First-principles data

At the DFT (PBEsol) level, In<sub>2</sub>GaBi<sub>3</sub> (space group Cm, No. 8) shows a B<sub>0</sub> of 50 GPa.

At the SevenNet-0 (machine-learned potential) level, ScCu<sub>5</sub> (space group P6/mmm, No. 191) shows a B<sub>0</sub> of 108 GPa.